{"formula": "tetragonal Ti₄NbGa₃(101) slab", "sg": "I4/mcm, no. 140", "case": "9.0 Å film", "xc": "DFT-HSE06", "remark": "doubtful", "work function [eV]": 4.0}
{"formula": "monoclinic Sr₂PtZn(100) slab", "sg": "P2₁/m, no. 11", "case": "17.3 Å film", "xc": "r2SCAN+SOC", "work function [eV]": 3.0}
{"formula": "monoclinic Fe₄ZnGa(110) slab", "sg": "C2/m, no. 12", "case": "7.0 Å film", "xc": "DFT-PBEsol", "work function [eV]": 4.6}
{"formula": "tetragonal CeCoSb₂(100) slab", "sg": "P4/nmm, no. 129", "case": "4.3 Å film", "xc": "DFT-PBEsol", "work function [eV]": 4.1}
{"formula": "orthorhombic La₂In(010) slab", "sg": "Pnma, no. 62", "case": "8.3 Å film", "xc": "r2SCAN+SOC", "work function [eV]": 3.2}
{"formula": "tetragonal SrScSb(100) slab", "sg": "P4/nmm, no. 129", "case": "6.8 Å film", "xc": "DFT-r2SCAN", "work function [eV]": 3.3}
{"formula": "LaYAgCu", "case": "(110) thin film, about 8 Å thick, with Zn for the outermost Ag", "xc": "DFT-HSE06", "work function [eV]": 3.1}
{"formula": "VPd5", "sg": "Cmmm", "case": "(010) surface, 5.7 Å film", "xc": "HISS", "work function [eV]": 5.0}
{"formula": "tetragonal IrCuZnGa(100) slab", "sg": "I4̄m2, no. 119", "case": "3.8 Å film", "xc": "HSE12", "remark": "doubtful", "work function [eV]": 4.2}
{"formula": "orthorhombic IrPTe(010) slab", "sg": "Pmn2₁, no. 31", "case": "19.6 Å film", "xc": "sX-LDA", "remark": "doubtful", "work function [eV]": 5.1}
{"formula": "orthorhombic Au₃Cu(001) slab", "sg": "Pmmn, no. 59", "case": "9.8 Å film", "xc": "r2SCAN+SOC", "work function [eV]": 5.1}
{"formula": "V8Mo4Cr", "sg": "C2/m", "case": "(100) surface, 8.5 Å film", "xc": "DFT-PBEsol", "work function [eV]": 3.9}